Simulation summary

Formula, Space group, Case, Functional, Remark, Result
aqueous [Zr(C4H5NO4)(OH)2(H2O)2], -, "pentagonal bipyramidal, singlet, ligand bound by 1 amine N and 2 carboxyl O; ligand, in any protonation state: iminodiacetate", ωB97M-V/SMD//B3LYP-D4 with no outer waters, -, HOMO energy -10.164 eV; energy of the lowest unoccupied molecular orbital (which may be diffuse) 0.620 eV; solvation free energy (continuum model) -203.3 kJ/mol; magnitude of the dipole moment 8.89 D
"aqueous redox couple [SbOF3(OH)2]²⁻/[SbF3(OH)2]²⁻, written as [SbOF3(OH)2]²⁻ + 2 H⁺ + 2 e⁻ ⇌ [SbF3(OH)2]²⁻ + H2O", -, -, LC-ωPBE-D3(BJ)/SMD//B3LYP-D4 with no outer waters, the same calculation in ωB97M-V/SMD missed its lab check; the method's mean absolute error on like measurements is 0.44 V, standard redox potential (vs. SHE) 0.44 V
orthorhombic TiSi2 (titanium disilicide), "Fddd, No. 70", "substrate-free layer, 1.07 nm thick, parallel to the (001) plane, a < b < c setting, 5 atomic layers thick, ordered Cl adlayer on the top surface at 5.1 atoms/nm², T = 300 K, transport along [1-10]", PBEsol on rescaled r2SCAN geometries, not checked against measurements, conductance per unit width in the ballistic limit 4.39 G₀/nm; ballistic conductance per unit area 0.320 ×10¹⁵ S/m²; conductance per unit cross section relative to bulk in the ballistic limit 0.513; fraction of bulk conductivity at the same constant scattering time 0.336
clean (110)-oriented molybdenum surface, -, "one impact of a neutral 25 eV H atom, θ = 0° from the surface normal, impact parameter b = 0.87 Å (Mo, top layer) and 0.84 Å (Mo, depth 2.1 Å), T_slab = 0 K, depth = 0 at the topmost host atom, negative above", r2SCAN molecular dynamics, "one trajectory, not a mean; leaves out the loss to the electrons, which may be larger", potential energy gained by the system at time 5.6 fs -1.08 eV; potential energy gained by the system at time 6.5 fs -0.51 eV; potential energy gained by the system at time 17.6 fs 22.12 eV; potential energy gained by the system at time 30.5 fs 7.32 eV; potential energy gained by the system at time 43.9 fs 4.73 eV; potential energy gained by the system at time 56 fs -0.39 eV
hydroxylated anatase TiO2 (001) facet with 4.7 singly coordinated OH groups per nm², -, "O atom (bonded to Mo) of intact adsorbed MoO2Cl2, surface concentration Γ = 0.78 nm⁻²", r2SCAN ΔSCF on r2SCAN+rVV10 geometries, "its lab check passed, but had no case like this; the real surface's full reconstruction is left out", binding energy Eb of the oxygen 1s level with respect to the vacuum level of the surface without adsorbates (calibrated to one measured line) 537.13 eV; O 1s relative binding energy (substrate line set to zero) 1.48 eV; O 1s initial-state shift vs. the substrate line 1.24 eV; ΔBE_final(O 1s) vs. substrate peak 0.24 eV
otherwise hydrogen-covered silicon (110) face, -, "band of the Ge-H stretch of GeH bonded to three Si (one mode per cell) at the reacting site before the step Cl* + H* → HCl(g) (at two top atoms that face each other across a trough (Ge-Cl and Ge-H)), simulation cell of 1.3 nm²", r2SCAN+rVV10, -, wave number (harmonic) 2098 cm-1; fundamental frequency in the Morse oscillator model 2020 cm-1; harmonic frequency of the deuterated isotopologue (D replacing H) 1494 cm-1
"amorphous multicomponent oxide with In, Ga and Zn cations in a mole ratio of 4:1:1", -, "O vacancy with one H 4.0 Å away (charge 0; as H on metal; the missing O was bonded to 3 In and 1 Ga; the metals nearest to the vacant site are In at 1.8 Å, In at 1.9 Å, In at 2.5 Å, In at 3.3 Å and In at 3.4 Å)", DFT (r2SCAN), not checked against measurements; a learned potential made the glass; it may ionize in a larger cell; this form is never the stable one in HSE06, "In, Ga and H hyperfine-induced ESR width (SD of the full spectrum about its centre) 243.0 mT; standard deviation of the full EPR spectrum due to In, Ga and H hyperfine splittings excluding the largest-contributing nucleus 163.7 mT; spin PR (fraction of the ~170-atom supercell) 0.059"
"amorphous multicomponent oxide with In, Ga and Zn cations in a mole ratio of 2:3:1", -, "O atom (bonded to 2 In and 1 Ga at 1.81 to 2.18 Å), quenched sample no. 4, free of defects", HSE06 on r2SCAN geometries, such values missed their lab check; a learned potential made the glass, ¹⁷O QCC (C_Q) 5.37 MHz
amorphous Ga-Zn-O with Ga:Zn = 2:1, -, "Ga atom (bonded to 5 O; to 4 O without the defect; 3.55 Å from the defect) at an O vacancy holding two H (charge 0; as two H on metals; the missing O was bonded to 2 Ga and 1 Zn; nearest metals Ga at 2.0 Å, Zn at 2.0 Å, Ga at 2.3 Å, Ga at 3.2 Å and Ga at 3.2 Å)", DFT (r2SCAN), not checked against measurements; a learned potential made the glass; with the core hole its sign may differ, "Ga 1s binding energy shift in the initial-state approximation, relative to the Ga mean in the pristine film 0.27 eV; initial-state gallium 1s core-electron binding energy minus that of the same atom without the defect 0.67 eV"
monoclinic HfO2, P21/c, "Si on Hf's site next to Zr on Hf's site, charge 0, atom: Zr with 7 O at 2.02 to 2.37 Å, part of the defect", PBEsol ΔSCF on r2SCAN geometries, "such values missed their lab check, which had only other elements", Zr 3d binding energy minus that of zirconium substituting for hafnium in charge state 0 0.00 eV
bare InAs(110), -, "O atom (in OH; bonded to H, and to In of the surface) of the adsorbed product of the step H2O → OH* + H* (H2O dissociates at a bond to H), coverage 0.64 per nm²", r2SCAN ΔSCF on r2SCAN+rVV10 geometries, not checked against measurements; the product may have lower forms, "O 1s CLS relative to O coordinated to 2 H in an isolated H2O molecule -5.42 eV; O 1s XPS shift due to initial-state effects, relative to O with 2 bonded H neighbors in H2O vapor -1.32 eV; screening term in ΔEB(O 1s) relative to O bound to 2 H in H2O(g) -4.10 eV"
zinc-blende gallium(III) arsenide, "F-43m, No. 216", "complex formed by a substitutional Se impurity at the As site and As on the Ga site, charge +1, atom: Ga with 3 As at 2.42 to 2.45 Å and 1 Se at 2.46 Å, 2.5 Å from the defect", HSE06 ΔSCF on r2SCAN geometries, "such values missed their lab check, which had only other elements; one k-point can split like atoms by about 0.3 eV", "EB(Ga 2p) − EB(Ga 2p, perfect crystal) 0.41 eV"
bare Cu2O(111), -, "C atom (in C5HF6O2; bonded to O and 2 C; one of 2 alike) of reacted hexafluoroacetylacetone (enol) (split into C5HF6O2 (on Cu) and H (on O)), coverage 0.81 per nm²", r2SCAN on r2SCAN+rVV10 geometries, "another termination may be more stable; the surface is metastable, as it has a lower form; includes a rearrangement of the slab; other products may be lower", Bader atomic charge q(C) in the electronic ground state 0.82 e
isolated Ta adatom on Cu(100) under 1.5% biaxial compressive strain, -, -, RPBE, not checked against measurements; functionals disagree on its spin, lowest hopping diffusion barrier 0.719 eV; activation barrier for atomic exchange between the adatom and the surface layer 0.561 eV
the aqueous equilibrium [Sb(OH)3] + Br⁻ + H⁺ ⇌ [SbBr(OH)2(H2O)], -, -, LC-ωPBE-D3(BJ)/SMD//B3LYP-D4 with no outer waters and a literature proton hydration energy, "not checked against measurements, and ωB97M-V/SMD's mean absolute error on binding constants is 9.3 log units", decadic logarithm of Keq at 25 °C 4.9
Ir(111) with no preadsorbed species, -, "band of the bend of CH bonded to two C and Ir (mixed with the skeletal bend at CH bonded to two C and Ir; the 6th highest in wavenumber of 6 such; one mode per cell) at the reacting site after the step Pt(MeCp)Me3 → Pt(MeCp)Me2* + Me*, simulation cell of 1.0 nm²", r2SCAN+rVV10, "not checked against measurements; other bonds also changed, which the equation doesn't show; the product may have lower forms", IR intensity per cell with the field normal to the surface 2.2 km/mol
reaction Mo(C6H6)2* → Mo(cyclo[CCHCHCHCHCH])(C6H6)* + H* on Si-terminated tetragonal MoSi2(112), -, -, harmonic transition-state theory on RPBE//rev-vdW-DF2, "the barrier may be too low, as DFT didn't follow the whole path; the barrier may be far too high, as the top wasn't joined to the reactant; no saddle, as the path falls straight to the products; the reactant is unbound in this method, so this means little", log10 of the forward rate constant in s⁻¹ at 200 °C 7.3; log10 of the forward rate constant in s⁻¹ at 300 °C 8.3; log10 of the forward rate constant in s⁻¹ at 400 °C 8.9
cubic Au (gold), "Fm-3m, No. 225", [100] tensile deformation with full transverse and shear relaxation, DFT (r2SCAN), past the first instability in r2SCAN, smallest Christoffel matrix eigenvalue ρv² over all directions at 7.5% tensile strain -0.9 GPa
zinc-blende SiGe, F-43m, "interstitial Cr, an ordered alloy, charge +1, spin 5/2, about Td symmetry, nucleus: Si with 4 Ge at 2.40 Å, 4.62 Å from the atom with the most spin, mean of 12 alike", PBEsol on HSE06 geometries, the isotropic part lacks core polarization, isotropic hyperfine constant a(²⁹Si) -3.61 MHz; axial component b of the ²⁹Si hyperfine tensor (A∥ = a + 2b) -0.17 MHz
diffusion of the interstitial B along the Σ11 (113)[1-10] symmetric tilt grain boundary in fluorite CoSi2, -, -, DFT (PBEsol), "not checked against measurements; a path might leave an antisite behind; the defect's lowest form includes an antisite, and might come apart; some host atoms leave their sites in the lowest form", "minimum migration barrier over directions, relative to the bulk value -0.87 eV; migration barrier in the easiest direction minus the bulk's, plus the segregation energy -0.83 eV"
germanium interstitial in amorphous W4N, -, "geometry-optimized from the largest cavities, site average", DFT (r2SCAN), a learned potential made the glass, "QTAIM charge of Ge at the saddle point of the hop with the smallest migration barrier -0.55 e; Ge Bader volume in the transition state for the lowest-barrier migration hop 14.7 Å³; μ(Ge) at the saddle point, lowest-barrier hop 0 Bohr magnetons; Ge nearest-neighbor distance in the transition state of the easiest hop 2.35 angstrom"
monoclinic Al7BN8, "Cm, No. 8", "Ta in an interstitial position, ordered structure, atoms exchanged with the bulk elements", rev-vdW-DF2 with HSE06 band edges, a lower state may be missing; the guest may have taken a host atom's site; an unsure finite-size correction; not checked against measurements, "formation energy (EF = Eg/2) 3.95 eV; energetically most favorable charge state, Fermi level halfway between VBM and CBM 3 e"
zinc-blende aluminium arsenide, -, "S hopping between interstitial positions, path: the lowest for long-range travel, charge 0", DFT (r2SCAN), not checked against measurements, "diffusion barrier at -1.5% volume change under isotropic (hydrostatic) strain 0.866 eV; diffusion barrier at +1.5% volume change under isotropic (hydrostatic) strain 0.824 eV; diffusion barrier with -2% equibiaxial strain applied in the (001) plane (most favourable orientation) 0.843 eV; diffusion barrier with +2% equibiaxial strain applied in the (001) plane (most favourable orientation) 0.830 eV; migration energy at -1% strain under uniaxial stress along [110], most favorable orientation 0.847 eV; migration energy at +1% strain under uniaxial stress along [110], most favorable orientation 0.865 eV"
reaction Ru(Me-amd)2(CO)2* → Ru(Me-amd)(CO)2* + Me-amd* on Ru(10-15) precovered with 23.6 B per nm², -, "1.69 nm² cell, Me-amd: N,N'-dimethylacetamidinate", harmonic transition-state theory on RPBE//rev-vdW-DF2, "the search may have missed a lower arrangement of the layer; the barrier may be too low, as DFT didn't follow the whole path", "log10 of the forward rate constant in s⁻¹ at 200 °C -7.2; log10 of the forward rate constant in s⁻¹ at 300 °C -3.6; log10 of the forward rate constant in s⁻¹ at 400 °C -1.2; log10 kb (s⁻¹ per site, unit coverages) at 300 °C -31.2; common logarithm of the reaction probability per molecule striking the surface from the gas at 300 °C -14.4"
hexagonal GaN (gallium(III) nitride), "P6_3mc, No. 186", "substitutional Be on the Ga site at a pure-screw threading dislocation (b = c), b = [0001], u = [0001], lowest-energy core of those found, linear defect density 1/(10.4 Å)", HSE06 on r2SCAN geometries, "the same calculation in r2SCAN missed its lab check in Si; the core shifts or is rebuilt, so it depends on the defects' spacing", "Eb to the dislocation (Eb > 0 attractive), EF at midgap, q_core = +1, q_bulk = -1 1.98 eV; dislocation binding energy of the defect with charge -1, positive if attractive 1.28 eV"
cubic BAs (boron monoarsenide), "F-43m, No. 216", "substitutional C on the As site at the As-core 30° Shockley partial, Burgers vector 1/6⟨112⟩, line along ⟨110⟩, glide plane (111), core structure: glide set, with its core atoms paired along the line, one defect per 13.5 Å of line", DFT (r2SCAN), "this method missed its lab check in Si; the clean dislocation would itself be charged; includes the potential of a charged line, which depends on the cell", "dislocation binding energy of the defect with charge -1, positive if attractive 0.85 eV"
monoclinic As2Se3 (arsenic(III) selenide), "C2/m, No. 12", "substitutional Re impurity at the As site, Wyckoff position 4i, 6-fold coordinated by Se, average bond length 2.68 Å", DD-RSH-CAM, "spin-orbit coupling matters here, and is left out; less sure for a partly filled d or f shell; a charge may not be stable; this method missed its lab check", (+1/0) level relative to the valence band maximum 0.83 eV; (+1/0) level's depth below the conduction band minimum 0.10 eV; (0/-1) level relative to the valence band maximum 0.90 eV; (0/-1) level's depth below the conduction band minimum 0.03 eV; (-1/-2) level relative to the valence band maximum 0.93 eV; (-1/-2) level's depth below the conduction band minimum 0.01 eV
the gas-phase dissociative ionization e⁻ + SeH(NiPr2) → Se(NiPr2)⁺ + H + 2 e⁻, -, -, CCSD(T)//ωB97X-D3(BJ), not checked against measurements, 0 K thermochemical threshold energy 9.81 eV
amorphous In-Zn-O with In:Zn = 2:1, -, "Zn atom (neighbours O at 1.88, 1.91 and 2.01 Å; H at 1.93 Å; nearest metal In at 3.14 Å; 1.93 Å from the defect) at an O vacancy holding one H (charge +1; as H on metal; the missing O was bonded to 3 In and 1 Zn; nearest metals Zn at 2.0 Å, In at 2.1 Å, In at 2.2 Å, In at 2.8 Å and In at 3.5 Å)", DFT (r2SCAN), "not checked against measurements; a learned potential made the glass; without the cell's charged background, about 0.2 eV higher per unit of positive charge; with the core hole its sign may differ", "Zn 1s binding energy shift in the initial-state approximation, relative to the Zn mean in the pristine film 0.67 eV; initial-state zinc 1s core-electron binding energy minus that of the same atom without the defect 0.81 eV"
antiparallel CdI2-type ZnBr2 bilayer sliding from AbC AcB to AbC BaC stacking, -, "stacking sequence read from the bottom up, capital letters denote anions", r2SCAN+rVV10, "not checked against measurements; rough, as the fitted sliding curve is poor", energy per unit length of a shear soliton (FK model) 0.396 eV/nm; tensile domain wall energy (Frenkel-Kontorova model) 0.714 eV/nm; width of a tensile stacking boundary according to the Frenkel-Kontorova model 5.87 nm
hydroxyl-terminated wurtzite ZnO(0001) with bridging OH at a surface density of 5.6 nm⁻², -, "Si atom (in Cl5Si2; bonded to 3 Cl and Si) of reacted Si2Cl6 (split into Cl5Si2 (on O) and Cl (on Zn)), surface concentration Γ = 0.92 nm⁻²", PBEsol ΔSCF on r2SCAN+rVV10 geometries, not checked against measurements; the slab has an unscreened polarization field; other products may be lower, Si 2p3/2 core-level shift (CLS) from the line of Si with bonds to 3 Cl and to Si in gas-phase Si2Cl6 -2.71 eV
cubic AuAl2 (purple gold), "Fm-3m, No. 225", "one P atom captured by the Al monovacancy, phosphorus with 4 Au and 6 Al in its coordination shell", r2SCAN+rVV10 on rescaled r2SCAN geometries, "not checked against measurements; the lowest interstitial has a host atom off its site, which may take a high barrier to reach; in the undisturbed crystal it would dissolve less, bind to vacancies more strongly and perhaps move faster", "interstitial P–vacancy binding energy without zero-point correction (positive = attractive) 2.37 eV; trapping energy of interstitial phosphorus at the vacancy (positive if trapping is favourable, including r2SCAN zero-point energy) 2.37 eV"